First-principles data

gaseous Te(SiMe3)2; PBE0-D3(BJ); central-atom-to-ligand Te-Si distance 2.511 Å; intrinsic atomic orbital partial charge on the central tellurium -0.29 e; QTAIM atomic charge q(Te) at the central atom -1.01 e